When the gas-phase dissociation YH(OiPr)2⁻ → YH(OiPr)⁻ + OiPr is calculated with ωB97M-V//ωB97X-D3(BJ) (remark: not checked against measurements), the reaction energy for dissociation at 0 K is 4.71 eV.
When W_2 supported on non-terminated Ge(100) with a p(2×2) buckled-dimer structure (lowest-energy motif found, surface reactions not excluded) is calculated with r2SCAN+rVV10 (remark: may include a change of the surface itself; an atom lies within the surface; the lowest form lies wholly beneath the top layer; it reacts with the surface, and a lower structure may well be missing), the minimum W-W interatomic distance in the cluster is 2.43 Å and the μ_spin(cluster), Hirshfeld is 0.0 μB.
When a shorted capacitor of wurtzite Al0.75Sc0.25N (0001) between V(110) electrodes (8 cation planes thick, ordered alloy with zigzag chains of the rarer cation, bcc V strained to fit the film, single domain, at the interface that the polarization points away from) is calculated with r2SCAN+rVV10 (remark: not checked against measurements; the electrode is strained by up to 5.3%; an interface reacted), the areal density of contacts between nitrogen in the film and vanadium in the electrode is 34.8 per nm², the closest N(film)···V(electrode) contact is 1.85 Å, the average length of interfacial contacts between N atoms of the film and V atoms of the electrode is 2.08 Å, the areal density of contacts between aluminum in the film and vanadium in the electrode is 25.1 per nm², the closest Al(film)···V(electrode) contact is 2.48 Å and the average length of interfacial contacts between Al atoms of the film and V atoms of the electrode is 2.82 Å.
We ran RPBE//r2SCAN+rVV10 on the reaction ZrCl4 → ZrCl3* + Cl* (dissociative adsorption) on bare wurtzite ZnO(10-10) (calculated in a cell of 1.34 square nanometers) (remark: r2SCAN+rVV10 missed its lab check on barriers) and found that its barrier height ΔE‡ referenced to the adsorbed reactant state is 0.28 eV, its E(TS) − E(separated reactants) is -1.72 eV and its activation barrier for the reverse reaction is 0.13 eV.
We ran transition-state theory with Eckart tunneling on ωB97M-V//ωB97X-D3(BJ) on the ligand-exchange pathway from Ta(CH3O)2(CH3)3 + Al(CH3)3 to Ta(CH3O)(CH3)4 + Al(CH3O)(CH3)2 in the gas phase (remark: not checked against measurements) and found that its log10 of the ratio of reaction rate to collision rate at 100 °C in the high-pressure limit is -7.7, its log10 of the ratio of reaction rate to collision rate at 200 °C in the high-pressure limit is -6.8, its log10 of the ratio of reaction rate to collision rate at 300 °C in the high-pressure limit is -6.5 and its log10 of the ratio of reaction rate to collision rate at 400 °C in the high-pressure limit is -6.2.
We ran r²SCAN on a S–Ti defect pair (S_C–Ti_Si) in 4H-SiC in P63mc (4H polytype, charge state +2, C_3v symmetry) and found that its mean separation of the defect's sulfur atom from 3 neighbouring silicon atoms is 2.183 Å and its total spin magnetic moment is 0 μB.
When Rh impurity in HfB2 in P6/mmm (chemical potentials bounded by the elemental phases or spontaneous vacancy formation, competing compounds not considered) is calculated with PBEsol on r2SCAN geometries (remark: not checked against measurements; may not be converged with the cell's size; this route is in doubt), the equilibrium interstitial diffusion activation energy Q in the Hf-rich limit, measured from its lowest-energy site is 8.26 eV and the equilibrium interstitial diffusion activation energy Q in the B-rich limit, measured from its lowest-energy site is 9.58 eV.
We ran PBE0-D3(BJ)/SMD//B3LYP-D4 on Si–Ge bond oxidation in Si(OH)3-Ge(GeH3)3 (SiGe cluster model) by aqueous H2O2 (multistep oxidation in 1 M etchant with 3 extra explicit solvent waters) (remark: this method missed its lab check; ωB97M-V's barriers for Ge and SiGe are far above those from measured etch rates) and found that its activation free energy at 25 °C (largest rise from the reactants or any earlier minimum) is 76.2 kJ mol⁻¹ and its log10 k (Eyring, per bond, k in s⁻¹, 25 °C, 1 M etchant) is -0.6.
When a free-standing [0001] NW (diameter 0.63 nm) of Al3Ir in P63/mmc (16-atom Al12Ir4 repeat unit) is calculated with r²SCAN (remark: not checked against measurements; partly reconstructed from the ideal cut), the energy ΔE above the bulk crystalline phase (T = 0 K) is 1.068 eV/atom and the excess energy normalized by the nominal surface area at 0 K is 1.78 J/m^2.
When a substitutional Ge impurity at the Al site in IrAl in Pm-3m is calculated with r²SCAN, the net Bader charge of germanium is 0.71 e, the Ge magnetic moment is 0 μB, the V_rel is 2.0 Å³, the minimum Ge-Ir distance is 2.58 Å and the minimum Ge-Al distance is 3.03 Å.
When a Be–vacancy defect pair (Be_Ga–V_Ga) in wurtzite GaN (M_tot = 2 μ_B at q = +2, M_tot = 1 μ_B at q = +1) is calculated with HSE (remark: the same atoms are lower as another defect; from an extrapolated curve; such barriers missed their lab check, and real ones can be far lower), the classical thermal barrier for electron capture from the 1D configuration-coordinate model, starting charge state +2 is 1.77 eV.
We ran TASK on r2SCAN geometries on ZnTe:Br (F-43m, [Br] = 1.1×10²¹ cm⁻³, 6.25% of the Te sublattice) (ordered doping with neutral centers, lattice parameters constrained to undoped r2SCAN+rVV10 values, excluding spin-orbit coupling) (remark: not checked against measurements; the sampled k-points may miss some valleys) and found that its EF relative to the CB edge (undoped host, equal number of excess electrons, jellium countercharge) is 0.592 eV.
We ran detailed balance with unit sticking on r2SCAN+rVV10//rev-vdW-DF2 on CpH adsorbed on Al-terminated NiAl(100) (remark: the same calculation in rev-vdW-DF2 missed its lab check on binding energies) and found that its log10 of the desorption rate constant in s⁻¹ at 200 °C is -11.1, its log10 of the desorption rate constant in s⁻¹ at 300 °C is -5.9 and its log10 of the desorption rate constant in s⁻¹ at 400 °C is -2.3.
We ran r2SCAN+rVV10 on rev-vdW-DF2 geometries on an ordered monolayer of the phosphonic acid C11H25O4P (R-PO(OH)2 → RPO3H* + H*, R = 11-hydroxyundecyl, H* on a surface anion) on bare TiO2(110) in the rutile structure (surface density 2.61 molecules per nm², 1 in each cell) (remark: not checked against measurements; sensitive to the slab's thickness) and found that its SAM formation energy per molecule vs the unfunctionalized surface and gas-phase precursor (negative if exothermic) is -3.75 eV.
We ran RPBE on MoSi2 in P6222 (C40, [-12-10](0001) shear, all other σij = 0) (remark: treated as a metal, though r2SCAN gives it a small gap) and found that its Cauchy shear stress at 1.4% shear strain is 1.94 GPa, its Cauchy shear stress at 3.5% shear strain is 4.84 GPa, its Cauchy shear stress at 7% shear strain is 9.58 GPa, its Cauchy shear stress at 10.5% shear strain is 14.1 GPa, its Cauchy shear stress at 14% shear strain is 18.1 GPa and its Cauchy shear stress at 17.5% shear strain is 21.5 GPa.
We ran TASK on r2SCAN+rVV10 geometries on a short-circuited Pt(111)/wurtzite Al0.67Sc0.33N(0001)/Pt(111) capacitor (8 cation planes thick, ordered alloy with zigzag chains of the rarer cation, fcc Pt strained to fit the film, abrupt single-domain model, with Sc in place of all the outermost cations at its top interface) (remark: not checked against measurements; such voltages were far off in lab checks, mostly with the wrong sign) and found that its internal bias voltage at zero displacement field (top minus bottom electron barrier height) is 0.64 V.
We ran LAK on r2SCAN geometries on an O atom (bonded to 2 In and 1 Zn at 1.88 to 2.09 Å) in amorphous phase of In-Ga-Zn-O with 2:3:1 cation stoichiometry (no defects, quench #4) (remark: such values missed their lab check; a learned potential made the glass) and found that its ¹⁷O quadrupolar coupling constant C_Q is 5.54 MHz.
We ran PBE0-D3(BJ) on r2SCAN+rVV10 geometries on the reaction Zn-O + NH3 → Zn-NH2 + H-O of one molecule with one Zn-O bond in non-crystalline InGaZnO4 (search over bonds of this kind, lowest result) (remark: the same calculation in r2SCAN+rVV10 missed its lab check on reaction energies; a learned potential made the glass; the search is unsure in glasses with a metal; the attacked bond doesn't fully break) and found that its net reaction energy E_rxn (reference: molecule in vacuum and empty glass matrix, negative values favorable) is -0.41 eV.
We ran r2SCAN on HSE06 geometries on Au on Al's site in alpha-Al2O3 in R-3c (charge -1, spin 1/2, about C1 symmetry, nucleus: Al with 6 O at 1.84 to 2.01 Å, 2.86 Å from the atom with the most spin) (remark: the isotropic part lacks core polarization) and found that its a_iso(²⁷Al) is -6.57 MHz and its ²⁷Al dipolar hyperfine coupling b (A∥ = a_iso + 2b) is 0.49 MHz.
We ran HSE on C on Si's site next to In on Si's site in diamond cubic Si in Fd-3m (charge 0, spin 1/2, about Cs symmetry, nucleus: Si with 3 Si at 2.32 to 2.34 Å and 1 In at 2.61 Å, with the most spin, mean of 2 alike) (remark: the cell is far too small for this state) and found that its net unpaired spin inside the atomic Voronoi polyhedron is 0.093 electrons, its site-projected net spin of s character (PAW sphere) is 0.003 electrons, its net p-electron spin within the atom's projector augmented-wave sphere is 0.037 electrons and its d-orbital spin population in the atom's PAW sphere is 0.002 electrons.
When Fe diffusion via vacancies in Au in Fm-3m (replacing gold, with a gold-site vacancy as its partner) is calculated with optB86b-vdW on r2SCAN geometries (remark: the same calculation in r2SCAN missed its lab check on differences between solutes), the Ea for diffusion, equilibrium cv is 1.44 eV and the Ea for diffusion at constant cv is 0.83 eV.
We ran G0W0@ωB97X-D3(BJ)//ωB97X-D3(BJ) on gaseous RuO2I (name: iododioxoruthenium) (remark: not checked against measurements) and found that its binding energy of occupied level 13 counted down from the HOMO, degenerate levels counted once is 16.0 eV, its binding energy of occupied level 14 counted down from the HOMO, degenerate levels counted once is 16.3 eV, its binding energy of occupied level 15 counted down from the HOMO, degenerate levels counted once is 21.8 eV, its binding energy of occupied level 16 counted down from the HOMO, degenerate levels counted once is 29.0 eV and its binding energy of occupied level 17 counted down from the HOMO, degenerate levels counted once is 29.9 eV.
We ran G0W0@ωB97X-D3(BJ)//ωB97X-D3(BJ) on gaseous P4 (name: tetraphosphorus) and found that its binding energy of occupied level 1 counted down from the HOMO, degenerate levels counted once is 9.6 eV, its binding energy of occupied level 2 counted down from the HOMO, degenerate levels counted once is 10.5 eV, its binding energy of occupied level 3 counted down from the HOMO, degenerate levels counted once is 12.1 eV and its binding energy of occupied level 4 counted down from the HOMO, degenerate levels counted once is 17.2 eV.
When the prereaction complex for the ligand exchange ZrHF3(g) + BH3(g) → ZrH2F2(g) + BH2F(g) (in the singlet electronic state) is calculated with PBE0-D3(BJ)//ωB97X-D3(BJ) (remark: not checked against measurements), the enthalpy relative to the separated reactants at 298 K is -216.6 kJ mol⁻¹.
We ran r2SCAN+rVV10 on Nb6 adsorbed on single-layer 1T-HfS2 (energetically best arrangement flat on the substrate) and found that its minimum Nb-Nb interatomic distance in the cluster is 2.50 Å, its nearest-neighbour distance to surface S is 2.36 Å, its Bader net charge on the supported cluster (positive = electron-deficient) is 3.83 e, its μ_spin(cluster), Hirshfeld is 1.4 μB and its adhesion energy from a single-point free-cluster reference at the supported geometry (positive if bound) is 13.79 eV.
We ran ωB97M-V//ωB97X-D3(BJ) on the gas-phase ion-pair formation e⁻ + Y(NH2)(NEtMe)2 → Y(NH2)(NEtMe)⁻ + NEtMe⁺ (rearranged) + e⁻ (remark: not checked against measurements) and found that its 0 K thermochemical threshold energy is 8.05 eV.
When the reaction CCHCHC* → 2 CHC* on Al/Ru-terminated RuAl(110) is calculated with optB88-vdW//rev-vdW-DF2 (remark: the same calculation in rev-vdW-DF2 missed its lab check), the ETS − EIS, with the adsorbed reactant as initial state is 1.22 eV.
When the pre-reactive complex for the protonolysis reaction MoOCl3F + HF → MoOCl2F2 + HCl in the gas phase (in the singlet electronic state) is calculated with PBE0-D3(BJ)//ωB97X-D3(BJ) (remark: not checked against measurements), the enthalpy relative to the separated reactants at 298 K is -23.1 kJ mol⁻¹.
When the reaction Ta-N + CH3OH → Ta-OCH3 + H-N of one molecule with one Ta-N bond in non-crystalline Ta3N5 (one typical site: 2.2 Å bond, attacked Ta with 6 N neighbors, leaving N with 4 Ta neighbors, angles to the bond 97°, 112° and 122°) is calculated with r2SCAN+rVV10 (remark: a learned potential made the glass), the computed E_LUMO − E_HOMO at Γ for the starting cell without the molecule is 1.62 eV.
When a Ge vacancy near the interface of SiO2 on Si0.5Ge0.5(001) strained to Si (6.2 Å into the Si0.5Ge0.5 from interface 2, at a site bonded to 2 Ge + 2 Si) is calculated with HISS (remark: one site in one model; not converged with the cell's size; the same calculation in HSE06 missed its lab check), the effective correlation energy U_eff at charge state 0 is 0.43 eV and the effective correlation energy U_eff at charge state -1 is 0.32 eV.
When Si substituting for Ru at the coincidence interface of RuAl(110) with Si-terminated 3C-SiC(111) (one solute atom per 1.64 nm², matched at 13:20 surface cells, rotated by 16.1°, SiC strained by 0.8% and -1.3%) is calculated with r²SCAN (remark: not checked against measurements; an idealized interface, with no sites tried inside the SiC; the host has moments that may be an artifact; includes a transfer of charge that parted faces wouldn't have), the ΔE_seg (substitutional site in bulk RuAl → SiC fracture surface, < 0 if bound) is -1.01 eV.
When O on Se's site next to interstitial H in 2H-WSe2 in P63/mmc (2H polytype, at the measured lattice, charge 0, C3v symmetry, atom: the defect's O, with 1 H and 3 W as neighbours) is calculated with r²SCAN (remark: a nearby empty level may soften the modes too much), the largest wavenumber from the one-atom partial Hessian (rest of the lattice frozen) is 914 cm-1, the Einstein wavenumber along the intermediate principal axis (all other atoms fixed) is 447 cm-1 and the single-atom vibrational frequency in the softest direction with all other atoms frozen is 443 cm-1.